DFT results

## Sr6N2BiSb (Fm-3m)
PBEsol results
shear modulus (VRH average): 40.61 GPa
modulus of elasticity (Hill average): 95.48 GPa
maximum zone-centre vibrational frequency of the computational cell: 385.3 cm⁻¹
enthalpy of mixing ΔH_mix from the Pm-3m end members Sr3NBi and Sr3NSb: 0.597 meV atom⁻¹
ν_VRH: 0.176
aggregate compressional wave velocity VP: 4.395 km/s

## Zr3Cr2N5 (C2/m, monoclinic)
PET-OMat-S (machine-learned potential) results
shear modulus (VRH average): 112.1 GPa
modulus of elasticity (Hill average): 289.9 GPa
ν_VRH: 0.293
aggregate compressional wave velocity VP: 7.471 km/s
vt (polycrystal): 4.045 km/s
Debye temperature ΘD from the average sound velocity: 607.1 K

## TiCu2 (P63/mmc)
EAM (force field) results
shear modulus (VRH average): 49.04 GPa
modulus of elasticity (Hill average): 130.1 GPa
elastic stiffness c11: 199.4 GPa
elastic stiffness c12: 90.32 GPa
elastic stiffness c13: 83.39 GPa
elastic stiffness c33: 214.7 GPa

## Mo2NiPd11Zn2 (I4/mmm)
PET-OMat-S (machine-learned potential) results
shear modulus (VRH average): 70.45 GPa
modulus of elasticity (Hill average): 185.6 GPa
maximum zone-centre vibrational frequency of the computational cell: 233.5 cm⁻¹
enthalpy of mixing ΔH_mix from the P4/mmm end members MoPd6Zn and MoNi6Zn: -2.947 meV atom⁻¹
ν_VRH: 0.317
aggregate compressional wave velocity VP: 4.917 km/s

## Fe5Co (P2/m, monoclinic)
EAM (force field) results
shear modulus (VRH average): 76.85 GPa
modulus of elasticity (Hill average): 201.4 GPa
ν_VRH: 0.310
aggregate compressional wave velocity VP: 5.885 km/s
vt (polycrystal): 3.087 km/s
Debye temperature ΘD from the average sound velocity: 454.0 K

## Ti2MoC3 (Pnma)
PET-OMat-S (machine-learned potential) results
shear modulus (VRH average): 181.9 GPa
modulus of elasticity (Hill average): 446.3 GPa
ν_VRH: 0.227
aggregate compressional wave velocity VP: 9.135 km/s
vt (polycrystal): 5.432 km/s
Debye temperature ΘD from the average sound velocity: 825.1 K

## Rb2NaP (P6_3/mmc, hexagonal)
PBEsol results
shear modulus (VRH average): 9.38 GPa
modulus of elasticity (Hill average): 23.49 GPa
elastic stiffness c11: 32.21 GPa
elastic stiffness c12: 12.14 GPa
elastic stiffness c13: 9.85 GPa

## Tl2SeBr6 (I4/m, tetragonal)
PBEsol results
shear modulus (VRH average): 4.98 GPa
modulus of elasticity (Hill average): 13.72 GPa
elastic stiffness c11: 32.35 GPa
elastic stiffness c12: 8.63 GPa
elastic stiffness c13: 15.06 GPa

## Sc2Ag2HfZrS8 (C2/m)
PET-OMat-S (machine-learned potential) results
shear modulus (VRH average): 23.29 GPa
modulus of elasticity (Hill average): 62.78 GPa
maximum zone-centre vibrational frequency of the computational cell: 349.4 cm⁻¹
enthalpy of mixing ΔH_mix from the Imma end members ScAgZrS4 and ScAgHfS4: -0.013 meV atom⁻¹
ν_VRH: 0.348
aggregate compressional wave velocity VP: 4.740 km/s

## Mn2PdPtTe8 (C2/m)
PET-OMat-S (machine-learned potential) results
shear modulus (VRH average): 18.27 GPa
modulus of elasticity (Hill average): 47.99 GPa
maximum zone-centre vibrational frequency of the computational cell: 218.2 cm⁻¹
enthalpy of mixing ΔH_mix from the P2/m end members MnPdTe4 and MnPtTe4: -0.412 meV atom⁻¹
ν_VRH: 0.313
aggregate compressional wave velocity VP: 2.958 km/s

## Zr3Ti2Al3 (C2, monoclinic)
MACE-MPA-0 (machine-learned potential) results
shear modulus (VRH average): 48.23 GPa
modulus of elasticity (Hill average): 126.4 GPa
maximum zone-centre vibrational frequency of the computational cell: 272.4 cm⁻¹
enthalpy of mixing ΔH_mix from the Fmmm end members Ti5Al3 and Zr5Al3: 3.892 meV atom⁻¹
ν_VRH: 0.311
aggregate compressional wave velocity VP: 5.954 km/s

## Ga4AlBAs4Sb2 (Cm, monoclinic)
SevenNet-0+D3(BJ) (machine-learned potential) results
shear modulus (VRH average): 23.28 GPa
modulus of elasticity (Hill average): 62.66 GPa
maximum zone-centre vibrational frequency of the computational cell: 567.1 cm⁻¹
enthalpy of mixing ΔH_mix from the Imm2 end members Ga2BAs2Sb and Ga2AlAs2Sb: 16.72 meV atom⁻¹
ν_VRH: 0.345
calculated Vickers hardness (empirical relation): 3.516 GPa

## Ni2Cu3AlIn4 (Cm, monoclinic)
MACE-MPA-0 (machine-learned potential) results
shear modulus (VRH average): 38.36 GPa
modulus of elasticity (Hill average): 101.1 GPa
maximum zone-centre vibrational frequency of the computational cell: 300.2 cm⁻¹
enthalpy of mixing ΔH_mix from the Cm end members Ni2Cu3Al5 and Ni2Cu3In5: 7.734 meV atom⁻¹
ν_VRH: 0.318
aggregate compressional wave velocity VP: 4.231 km/s

## MgLaZnIn (F-43m)
MACE-MPA-0 (machine-learned potential) results
shear modulus (VRH average): 19.74 GPa
modulus of elasticity (Hill average): 51.73 GPa
elastic stiffness c11: 73.24 GPa
elastic stiffness c12: 31.65 GPa
elastic stiffness c44: 19.06 GPa
ν_VRH: 0.311

## RuCo2Ni3Al6 (P2/m, monoclinic)
SevenNet-l3i5 (machine-learned potential) results
shear modulus (VRH average): 59.09 GPa
modulus of elasticity (Hill average): 160.6 GPa
ν_VRH: 0.359

## Co2Ga2Ge (P-3m1, trigonal)
MACE-MPA-0 (machine-learned potential) results
shear modulus (VRH average): 65.42 GPa
modulus of elasticity (Hill average): 169.2 GPa
elastic stiffness c11: 216.2 GPa
elastic stiffness c12: 97.85 GPa
elastic stiffness c13: 88.15 GPa
elastic stiffness c33: 249.7 GPa

## Cu3Ag3Sn2Sb2 (Pm, monoclinic)
PBEsol results
shear modulus (VRH average): 21.50 GPa
modulus of elasticity (Hill average): 59.65 GPa
maximum zone-centre vibrational frequency of the computational cell: 181.9 cm⁻¹
ν_VRH: 0.387
aggregate compressional wave velocity VP: 3.659 km/s
vt (polycrystal): 1.570 km/s

## Ru2CoNi2Al5 (P4/mmm)
SevenNet-l3i5 (machine-learned potential) results
shear modulus (VRH average): 66.92 GPa
modulus of elasticity (Hill average): 179.4 GPa
elastic stiffness c11: 269.8 GPa
elastic stiffness c12: 155.8 GPa
elastic stiffness c13: 141.4 GPa
elastic stiffness c33: 274.4 GPa

## BaCaP2 (P-6m2, hexagonal)
BEEF-vdW results
shear modulus (VRH average): 26.07 GPa
modulus of elasticity (Hill average): 65.01 GPa
elastic stiffness c11: 79.35 GPa
elastic stiffness c12: 33.37 GPa
elastic stiffness c13: 19.27 GPa
elastic stiffness c33: 83.39 GPa

## MgYAu2 (P4/mmm, tetragonal)
MACE-MPA-0 (machine-learned potential) results
shear modulus (VRH average): 28.66 GPa
modulus of elasticity (Hill average): 74.67 GPa
elastic stiffness c11: 100.7 GPa
elastic stiffness c12: 52.23 GPa
elastic stiffness c13: 47.08 GPa
elastic stiffness c33: 79.67 GPa

## Pd6CuAl2 (Fmmm, orthorhombic)
PET-MAD-S 1.6 (machine-learned potential) results
shear modulus (VRH average): 55.68 GPa
modulus of elasticity (Hill average): 148.2 GPa
ν_VRH: 0.331
aggregate compressional wave velocity VP: 4.731 km/s
vt (polycrystal): 2.380 km/s
Debye temperature ΘD from the average sound velocity: 328.2 K

## PdAuBi4 (P2_1/c, monoclinic)
PET-OMat-S (machine-learned potential) results
shear modulus (VRH average): 14.51 GPa
modulus of elasticity (Hill average): 40.59 GPa
ν_VRH: 0.399
aggregate compressional wave velocity VP: 2.752 km/s
vt (polycrystal): 1.128 km/s
Debye temperature ΘD from the average sound velocity: 125.7 K

## MgCdS2 (P-4m2, tetragonal)
PBEsol0 results
shear modulus (VRH average): 19.33 GPa
modulus of elasticity (Hill average): 52.69 GPa
enthalpy of mixing ΔH_mix from the F-43m end members CdS and MgS: -0.787 meV atom⁻¹
ν_VRH: 0.363
aggregate compressional wave velocity VP: 5.017 km/s
vt (polycrystal): 2.328 km/s

## La4NiPd3Zn2 (Cm, monoclinic)
MACE-MPA-0 (machine-learned potential) results
shear modulus (VRH average): 17.03 GPa
modulus of elasticity (Hill average): 46.96 GPa
maximum zone-centre vibrational frequency of the computational cell: 156.5 cm⁻¹
enthalpy of mixing ΔH_mix from the Immm end members La2Ni2Zn and La2Pd2Zn: 1.203 meV atom⁻¹
ν_VRH: 0.379
aggregate compressional wave velocity VP: 3.348 km/s